First-principles data

| Formula | Case | Theory | Remark | Result |
|---|---|---|---|---|
| bare α-Al2O3(0001) | C atom (bonded to 3 H and C) of intact adsorbed Pt(MeCp)Me3, coverage 0.73 per nm² | r2SCAN ΔSCF on r2SCAN+rVV10 geometries | not checked against measurements | core-level C 1s binding-energy shift (relative to C bonded to 3 H and C in gaseous Pt(MeCp)Me3) -0.67 eV; initial-state part of the C 1s shift (relative to C bonded to 3 H and C in gaseous Pt(MeCp)Me3) 0.22 eV; final-state (screening) part of the C 1s shift (relative to C bonded to 3 H and C in gaseous Pt(MeCp)Me3) -0.89 eV |
| bare Ir(111) | C atom (in C3H9AlN; bonded to 3 H and N; one of 3 alike) of reacted AlH3(NMe3) (split into C3H9AlN (on Ir) and 3 × H (on Ir)), coverage 0.98 per nm² | r2SCAN ΔSCF on r2SCAN+rVV10 geometries | not checked against measurements; other products may be lower; the hole is probably overscreened in this small cell; a charge-transfer final state, so the main line may lie higher | core-level C 1s binding-energy shift (relative to C bonded to 3 H and N in gaseous AlH3(NMe3), after adding the adsorbate-free surface's work function) 1.16 eV; final-state (screening) part of the C 1s shift (relative to C bonded to 3 H and N in gaseous AlH3(NMe3), after adding the adsorbate-free surface's work function) -1.56 eV |
| clean (111) surface of rhodium | C atom (in C6H18HfN3; bonded to 3 H and N; C-N 1.45 Å) of the adsorbed product of the step Hf(NMe2)4 → Hf(NMe2)3* + NMe2*, surface coverage 1.01 nm⁻² | RPBE ΔSCF on r2SCAN+rVV10 geometries | not checked against measurements; the product may have lower forms; the hole is probably overscreened in this small cell | chemical shift of the carbon 1s binding energy relative to C with 3 H and one N as neighbours in TDMAH vapour, with the surface's pre-adsorption work function added -0.34 eV |
| O(2×1)/Mo(110) with threefold-hollow adsorption at θ_O = 0.5 | C atom (bonded to 3 C) of intact adsorbed benzaldehyde, surface coverage 0.89 nm⁻² | r2SCAN ΔSCF on r2SCAN+rVV10 geometries | not checked against measurements | core-level C 1s binding-energy shift (relative to C bonded to 3 C in gaseous benzaldehyde, after adding the adsorbate-free surface's work function) -1.61 eV; initial-state part of the C 1s shift (relative to C bonded to 3 C in gaseous benzaldehyde, after adding the adsorbate-free surface's work function) 0.65 eV; final-state (screening) part of the C 1s shift (relative to C bonded to 3 C in gaseous benzaldehyde, after adding the adsorbate-free surface's work function) -2.26 eV |
| CH<sub>3</sub>-functionalized a-SiO<sub>2</sub> with 4.1 Si-CH<sub>3</sub> sites per nm² | C atom (bonded to 3 H and C; C-C 1.50 Å) of intact adsorbed AlMe2(OiPr), surface coverage 0.69 nm⁻² | HSE06 ΔSCF on r2SCAN+rVV10 geometries | not checked against measurements; one small patch, and a learned potential made the glass | chemical shift of the C 1s binding energy against C with 3 H and one C as neighbours in the free AlMe2(OiPr) molecule -0.86 eV |
| amorphous HfO<sub>2</sub> surface with OH at an areal density of 6.7 nm⁻² | C atom (bonded to H, 2 C and Zr; one of 5 alike) of intact adsorbed ZrCp(NMe2)3, surface coverage 0.84 nm⁻² | HSE06 ΔSCF on r2SCAN+rVV10 geometries | not checked against measurements; one small patch, and a learned potential made the glass; a bond of the surface opens | core-level C 1s binding-energy shift (relative to C bonded to H, 2 C and Zr in gaseous ZrCp(NMe2)3) -0.52 eV |
| bare Si(100), with buckled dimers (p(2×2)) | C atom (in C9H17HfN2; bonded to 3 H and N; one of 4 alike) of the adsorbed product of the step HfCp(NMe2)3 → Hf(C5H5)(NMe2)2* + NMe2*, coverage 0.85 per nm² | PBEsol ΔSCF on r2SCAN+rVV10 geometries | not checked against measurements; the product may have lower forms | C 1s BE shift with respect to C attached to 3 H and one N in the free CpHf(NMe2)3 molecule -0.14 eV |
| clean monoclinic ZrO<sub>2</sub>(-111) slab | C atom (in C5H7O2; bonded to H and 2 C) of reacted acetylacetone (enol) (split into C5H7O2 (on Zr) and H (on O)), surface coverage 0.75 nm⁻² | PBEsol ΔSCF on r2SCAN+rVV10 geometries | not checked against measurements; other products may be lower | ΔE<sub>B</sub>(C 1s) relative to gas-phase acacH (C bonded to H and 2 C) -0.78 eV |